an additional S atom in a-Ru₅₀Ta₅₀ (in one cell, at the highest saddle of the easiest endless path, with nearby atoms Ru 2.15, Ru 2.21, Ta 2.37, Ru 2.38, Ta 2.52, Ta 2.55, Ta 2.71 Å away, without zero-point energy) was studied in PBEsol on rescaled r2SCAN geometries (remark: not checked against measurements; the chain of hops may not join up in DFT; for H in metallic glasses such barriers are mostly above the measured ones; a learned potential made the glass), where its overall activation barrier per atom for permeation from triplet S₂ in the gas phase equals -0.20 eV and its diffusivity activation energy (E_a) equals 2.16 eV.
an additional B atom in a-Al₆₀Ti₄₀ (in one cell, at the highest saddle of the easiest endless path, with nearby atoms Al 2.01, Ti 2.05, Ti 2.17, Al 2.25, Ti 2.31 Å away, without zero-point energy) was studied in PBEsol on rescaled r2SCAN geometries (remark: not checked against measurements; a learned potential made the glass), where its E_perm per atom vs. α-rhombohedral B equals 1.12 eV and its diffusivity activation energy (E_a) equals 2.04 eV.
Within PBEsol on rescaled r2SCAN geometries, an additional H atom in a-Ti₄₂C₁₇N₄₁ (in one cell, at the highest saddle of the easiest endless path, with nearby atoms C 1.11, Ti 1.81, C 1.85 Å away, without zero-point energy) (remark: not checked against measurements; for H in metallic glasses such barriers are mostly above the measured ones; a learned potential made the glass) is found to have an E_a,perm (per atom, vs. H₂ gas) of 0.80 eV and a diffusivity activation energy (E_a) of 1.56 eV.
Within PBEsol on rescaled r2SCAN geometries, an extra B atom in amorphous TiN (in one cell, at the highest saddle of the easiest endless path, with nearby atoms N 1.43, Ti 2.33, Ti 2.36, Ti 2.38, Ti 2.38, Ti 2.76, Ti 2.84 Å away, without zero-point energy) (remark: not checked against measurements; an unconverged hop may be higher; for H in metallic glasses such barriers are mostly above the measured ones; a learned potential made the glass) is found to have an E_perm per atom vs. α-rhombohedral B of 1.79 eV.
an additional S atom in a-TiN (in one cell, at the highest saddle of the easiest endless path, with nearby atoms Ti 2.22, Ti 2.25, Ti 2.32, Ti 2.39, Ti 2.47 Å away, without zero-point energy) was studied in r2SCAN meta-GGA (remark: not checked against measurements; an unconverged hop may be higher; for H in metallic glasses such barriers are mostly above the measured ones; a learned potential made the glass), where its overall activation barrier per atom for permeation from triplet S₂ in the gas phase equals 1.55 eV.
an extra B atom in amorphous WSi2 (in one cell, at the highest saddle of the easiest endless path, with nearby atoms Si 2.07, Si 2.10, Si 2.11, Si 2.16, W 2.18 Å away, without zero-point energy) was studied in PBEsol on rescaled r2SCAN geometries (remark: not checked against measurements; for H in metallic glasses such barriers are mostly above the measured ones; a learned potential made the glass), where its E_perm per atom vs. α-rhombohedral B equals 1.53 eV.
an additional F atom in a-Hf₄₁Si₁₁N₄₈ (in one cell, at the highest saddle of the easiest endless path, with nearby atoms Si 1.79, Hf 2.09, N 2.66 Å away, without zero-point energy) was studied in r2SCAN meta-GGA (remark: not checked against measurements; for H in metallic glasses such barriers are mostly above the measured ones; a learned potential made the glass), where its E_a,perm (per atom, vs. F₂ gas) equals -2.41 eV and its diffusivity activation energy (E_a) equals 3.64 eV.
an additional O atom in a-W₆₄B₂₀N₁₆ (in one cell, at the highest saddle of the easiest endless path, with nearby atoms W 1.97, W 2.03, W 2.18 Å away, without zero-point energy) was studied in RPBE on rescaled r2SCAN geometries (remark: not checked against measurements; an unconverged hop may be higher; for H in metallic glasses such barriers are mostly above the measured ones; a learned potential made the glass), where its overall activation barrier per atom for permeation from triplet O₂ in the gas phase equals -0.14 eV.
an additional S atom in a-Ti₄₂Si₈N₅₀ (in one cell, at the highest saddle of the easiest endless path, with nearby atoms Ti 2.36, Ti 2.54, N 2.55, Ti 2.56, N 2.64, Ti 2.67, Ti 2.74, Ti 2.98 Å away, without zero-point energy) was studied in PBEsol on rescaled r2SCAN geometries (remark: not checked against measurements; for H in metallic glasses such barriers are mostly above the measured ones; a learned potential made the glass), where its overall activation barrier per atom for permeation from triplet S₂ in the gas phase equals 2.06 eV.
an additional C atom in a-Ta₇₅Si₂₅ (in one cell, at the highest saddle of the easiest endless path, with nearby atoms Si 2.02, Ta 2.05, Ta 2.06, Ta 2.13, Ta 2.45 Å away, without zero-point energy) was studied in r2SCAN meta-GGA (remark: not checked against measurements; for H in metallic glasses such barriers are mostly above the measured ones; a learned potential made the glass), where its permeation barrier per C atom with respect to diamond equals 0.69 eV and its diffusivity activation energy (E_a) equals 2.55 eV.
Within RPBE on rescaled r2SCAN geometries, an extra Br atom in amorphous TiSi (in one cell, at the highest saddle of the easiest endless path, with nearby atoms Ti 2.40, Ti 2.42, Ti 2.47, Ti 2.68, Ti 3.00 Å away, without zero-point energy) (remark: not checked against measurements; a saddle's energy may be too low, if the glass itself settled; for H in metallic glasses such barriers are mostly above the measured ones; a learned potential made the glass) is found to have an E_a,perm (per atom, vs. Br₂ gas) of 3.99 eV.